First-principles data

- CaIrGa6 (P4/mmm): r2SCAN PDOS(EF) of calcium 3d orbitals per eV per atom of Ca 0.23, PDOS(EF) of iridium 5d orbitals per eV per atom of Ir 0.33, PDOS(EF) of gallium 4s orbitals per eV per atom of Ga 0.037, PDOS(EF) of gallium 4p orbitals per eV per atom of Ga 0.25
- AgGa9Al2 (C2/m): r2SCAN PDOS(EF) of silver 4d orbitals per eV per atom of Ag 0.069, PDOS(EF) of gallium 4s orbitals per eV per atom of Ga 0.10, PDOS(EF) of gallium 4p orbitals per eV per atom of Ga 0.25, PDOS(EF) of aluminum 3p orbitals per eV per atom of Al 0.23
- ScZr2Fe3 (P4/mmm): r2SCAN PDOS(EF) of scandium 3d orbitals per eV per atom of Sc 0.44, PDOS(EF) of zirconium 4d orbitals per eV per atom of Zr 0.38, PDOS(EF) of iron 3d orbitals per eV per atom of Fe 1.47
- La8PdCu2 (C2/m): r2SCAN PDOS(EF) of lanthanum 5d orbitals per eV per atom of La 0.88, PDOS(EF) of lanthanum 4f orbitals per eV per atom of La 0.10, PDOS(EF) of palladium 4d orbitals per eV per atom of Pd 0.18, PDOS(EF) of copper 3d orbitals per eV per atom of Cu 0.087
- LaYC4 (C2/m): r2SCAN PDOS(EF) of lanthanum 5d orbitals per eV per atom of La 0.52, PDOS(EF) of lanthanum 4f orbitals per eV per atom of La 0.12, PDOS(EF) of yttrium 4d orbitals per eV per atom of Y 0.43, PDOS(EF) of carbon 2p orbitals per eV per atom of C 0.16
- Sc2InC (R-3m): r2SCAN PDOS(EF) of scandium 3d orbitals per eV per atom of Sc 0.24, PDOS(EF) of indium 5s orbitals per eV per atom of In 0.066, PDOS(EF) of indium 5p orbitals per eV per atom of In 0.46, PDOS(EF) of carbon 2p orbitals per eV per atom of C 0.034
- SrCo2Si2 (Fddd): r2SCAN PDOS(EF) of strontium 4d orbitals per eV per atom of Sr 0.25, PDOS(EF) of cobalt 3d orbitals per eV per atom of Co 0.58, PDOS(EF) of silicon 3p orbitals per eV per atom of Si 0.25
- Ti2NbSe6 (C2/m): r2SCAN+rVV10 PDOS(EF) of titanium 3d orbitals per eV per atom of Ti 0.68, PDOS(EF) of niobium 4d orbitals per eV per atom of Nb 1.05, PDOS(EF) of selenium 4p orbitals per eV per atom of Se 0.16
- Ir2CuSi (Fm-3m): r2SCAN PDOS(EF) of iridium 5d orbitals per eV per atom of Ir 0.36, PDOS(EF) of copper 3d orbitals per eV per atom of Cu 0.18, PDOS(EF) of silicon 3p orbitals per eV per atom of Si 0.085
- Ta5N6 (P63/mcm): r2SCAN PDOS(EF) of tantalum 5d orbitals per eV per atom of Ta 0.59, PDOS(EF) of nitrogen 2p orbitals per eV per atom of N 0.13
- HfNbGe (I4/mmm): r2SCAN PDOS(EF) of hafnium 5d orbitals per eV per atom of Hf 0.48, PDOS(EF) of niobium 4d orbitals per eV per atom of Nb 0.59, PDOS(EF) of germanium 4s orbitals per eV per atom of Ge 0.007, PDOS(EF) of germanium 4p orbitals per eV per atom of Ge 0.12
- La8Rh5Ag (I-4): r2SCAN PDOS(EF) of lanthanum 5d orbitals per eV per atom of La 0.30, PDOS(EF) of lanthanum 4f orbitals per eV per atom of La 0.033, PDOS(EF) of rhodium 4d orbitals per eV per atom of Rh 0.082, PDOS(EF) of silver 4d orbitals per eV per atom of Ag 0.019
- Pd4Au2Ga (P1): r2SCAN PDOS(EF) of palladium 4d orbitals per eV per atom of Pd 0.30, PDOS(EF) of gold 5d orbitals per eV per atom of Au 0.11, PDOS(EF) of gallium 4s orbitals per eV per atom of Ga 0.10, PDOS(EF) of gallium 4p orbitals per eV per atom of Ga 0.29
- W2Ru5GaB2 (P4/mbm): r2SCAN PDOS(EF) of tungsten 5d orbitals per eV per atom of W 0.37, PDOS(EF) of ruthenium 4d orbitals per eV per atom of Ru 0.24, PDOS(EF) of gallium 4s orbitals per eV per atom of Ga 0.008, PDOS(EF) of gallium 4p orbitals per eV per atom of Ga 0.048, PDOS(EF) of boron 2p orbitals per eV per atom of B 0.047
- Na3N (Pnma): r2SCAN PDOS(EF) of nitrogen 2p orbitals per eV per atom of N 0.13
- La5P4Te (Immm): r2SCAN+rVV10 PDOS(EF) of lanthanum 5d orbitals per eV per atom of La 0.35, PDOS(EF) of lanthanum 4f orbitals per eV per atom of La 0.039, PDOS(EF) of phosphorus 3p orbitals per eV per atom of P 0.053, PDOS(EF) of tellurium 5s orbitals per eV per atom of Te 0.001, PDOS(EF) of tellurium 5p orbitals per eV per atom of Te 0.037
- Li8Nd7Ge10 (Cmmm): r2SCAN PDOS(EF) of neodymium 5d orbitals per eV per atom of Nd 0.24, PDOS(EF) of germanium 4s orbitals per eV per atom of Ge 0.007, PDOS(EF) of germanium 4p orbitals per eV per atom of Ge 0.18
- Mg16TaAl12 (I-43m): r2SCAN PDOS(EF) of tantalum 5d orbitals per eV per atom of Ta 1.91, PDOS(EF) of aluminum 3p orbitals per eV per atom of Al 0.36
- Fe7Pd6 (Pbam): r2SCAN PDOS(EF) of iron 3d orbitals per eV per atom of Fe 0.45, PDOS(EF) of palladium 4d orbitals per eV per atom of Pd 0.22
- ZrVP (P4/nmm): r2SCAN PDOS(EF) of zirconium 4d orbitals per eV per atom of Zr 0.66, PDOS(EF) of vanadium 3d orbitals per eV per atom of V 0.93, PDOS(EF) of phosphorus 3p orbitals per eV per atom of P 0.096
- Ti3Cu4Si4 (Immm): r2SCAN PDOS(EF) of titanium 3d orbitals per eV per atom of Ti 1.12, PDOS(EF) of copper 3d orbitals per eV per atom of Cu 0.084, PDOS(EF) of silicon 3p orbitals per eV per atom of Si 0.12
- Hf6In2N (Fm-3m): r2SCAN PDOS(EF) of hafnium 5d orbitals per eV per atom of Hf 1.33, PDOS(EF) of indium 5s orbitals per eV per atom of In 0.004, PDOS(EF) of indium 5p orbitals per eV per atom of In 0.14, PDOS(EF) of nitrogen 2p orbitals per eV per atom of N 0.21
- Cr2RuIr9 (P4/mmm): r2SCAN PDOS(EF) of chromium 3d orbitals per eV per atom of Cr 0.75, PDOS(EF) of ruthenium 4d orbitals per eV per atom of Ru 1.06, PDOS(EF) of iridium 5d orbitals per eV per atom of Ir 0.66
- V12IrSn3 (Pmmm): r2SCAN PDOS(EF) of vanadium 3d orbitals per eV per atom of V 1.02, PDOS(EF) of iridium 5d orbitals per eV per atom of Ir 0.32, PDOS(EF) of tin 5s orbitals per eV per atom of Sn 0.014, PDOS(EF) of tin 5p orbitals per eV per atom of Sn 0.14